First-principles data

At the HISS level, SrCaScAg₄Ge₃ (I2₁2₁2₁, orthorhombic) (remark: doubtful: it includes the strain energy of another functional's geometry) shows a ΔE_mix vs. P4̄m2 Ca₂ScAg₄Ge₃ and P4̄m2 Sr₂ScAg₄Ge₃ of 2.449 meV/atom.